Calculated properties

* amorphous HfO₂ with 6.7 OH per 100 Å² of surface, reaction O-H* + LaCp3 → O-La(C5H5)2* + CpH (LaCp3 = tris(cyclopentadienyl)lanthanum) at a full inhibitor layer of aniline (bound by aniline + OH* → C6H6N* + H2O; 4.2 per nm²), less one molecule per cell,, 1.19 nm² cell: r2SCAN+rVV10 (remark: not checked against measurements; a surface atom is drawn up, over an unknown barrier; an unconfirmed saddle; one patch of a glass that a learned potential made) ΔETS (vs. separated reactants) 1.06 eV, Ea from the adsorbed state 2.22 eV, increase in TS energy caused by the inhibitor, relative to the uninhibited surface, each at its best site 2.19 eV
* bare TiN(100), (cyclopentadienyl)indium adsorbed on a full inhibitor layer of aniline (bound by aniline → C6H6N* + ½ H2; 4.5 per nm²), less one molecule per cell,, 1.78 nm² cell: optB88-vdW//r2SCAN+rVV10 (remark: not checked against measurements; its electronic state is in doubt) energy change on adsorption of the intact molecule (negative if bound) -0.64 eV
* clean (110) facet of W, reaction Hf(NMe2)4 → Hf(NMe2)3* + NMe2* (Hf(NMe2)4 = tetrakis(dimethylamido)hafnium) at a full inhibitor layer of benzoic acid (bound by PhCOOH → C7H5O2* + ½ H2; 2.0 per nm²), 1.48 nm² cell: optB88-vdW//r2SCAN+rVV10 (remark: not checked against measurements; the inhibitors move aside, over an unknown barrier) ΔETS (vs. separated reactants) 1.22 eV, Ea from the adsorbed state 2.28 eV, increase in TS energy caused by the inhibitor, relative to the uninhibited surface, each at its best site 4.18 eV, reaction energy from the separated reactants to the adsorbed products -0.61 eV
* clean (0001) facet of Ru, reaction [C6H5FN]* + Ru(tmm)(CO)3 → [C6H5FN]Ru(tmm)(CO)2* + CO (Ru(tmm)(CO)3 = tricarbonyl(trimethylenemethane)ruthenium) at a full inhibitor layer of FC6H4NH2 (bound by FC6H4NH2 → C6H5NF* + ½ H2; 2.5 per nm²), less one molecule per cell,, 1.57 nm² cell, gas at 10 Pa: transition-state theory on optB88-vdW//r2SCAN+rVV10 (remark: not checked against measurements; from a constrained structure, not a true saddle; with estimated vibrations) log10 of the net rate per site in s⁻¹ at 150 °C, for this reaction in the absence of competing ones -9.1, log10 of the net rate per site in s⁻¹ at 250 °C, for this reaction in the absence of competing ones -7.6, log10 of the net rate per site in s⁻¹ at 350 °C, for this reaction in the absence of competing ones -6.6
* amorphous SiO₂ with 4.1 OH per 100 Å² of surface, reaction O-H* + Mo(MeCp)(CO)2(NO) → O-Mo(CO)2(NO)* + MeCpH (Mo(MeCp)(CO)2(NO) = dicarbonyl(methylcyclopentadienyl)(nitrosyl)molybdenum) at a full inhibitor layer of bis(dimethylamino)dimethylsilane (bound by SiMe2(NMe2)2 + H* → SiC4H12N* + C2H7N; 2.1 per nm²), 1.45 nm² cell, gas at 10 Pa: transition-state theory on ωB97M-V//r2SCAN+rVV10 (remark: not checked against measurements; from a constrained structure, not a true saddle; one patch of a glass that a learned potential made; the slab has a lower form; with estimated vibrations) log10 of the net rate per site in s⁻¹ at 150 °C, for this reaction in the absence of competing ones -13.2, log10 of the net rate per site in s⁻¹ at 250 °C, for this reaction in the absence of competing ones -10.9, log10 of the net rate per site in s⁻¹ at 350 °C, for this reaction in the absence of competing ones -9.3
* amorphous MoO3 with 4.1 OH per nm² (a model of molybdenum's native oxide), reaction [C4H12NSi]* + Ru(tmm)(CO)3 → [C4H12NSi]Ru(tmm)(CO)2* + CO (Ru(tmm)(CO)3 = tricarbonyl(trimethylenemethane)ruthenium) at a full inhibitor layer of bis(dimethylamino)dimethylsilane (bound by SiMe2(NMe2)2 + H* → SiC4H12N* + C2H7N; 2.0 per nm²), less one molecule per cell,, 1.46 nm² cell: r2SCAN+rVV10 (remark: not checked against measurements; from a constrained structure, not a true saddle; its electronic state is in doubt; one patch of a glass that a learned potential made) ΔETS (vs. separated reactants) 0.80 eV, Ea from the adsorbed state 1.67 eV
* clean (111) facet of Cu, reaction Ru(EtCp)2 → C14H17Ru* + H* (by C-H scission; Ru(EtCp)2 = bis(ethylcyclopentadienyl)ruthenium) at a full inhibitor layer of 1,3-diisopropylimidazol-2-ylidene (bound by IiPr → IiPr*; 1.3 per nm²), 1.48 nm² cell, gas at 10 Pa: transition-state theory on r2SCAN+rVV10 (remark: not checked against measurements; with estimated vibrations) Arrhenius activation energy of the reaction from the adsorbed state at 250 °C 1.94 eV, log10(A / s⁻¹) for the reaction from the adsorbed state at 250 °C 13.9, log10 of the rate constant from the adsorbed state in s⁻¹ at 250 °C -4.9, log10 kr (reverse reaction, kr in s⁻¹) at 250 °C 6.3, log10 of the reaction probability per impingement at T = 250 °C -16.4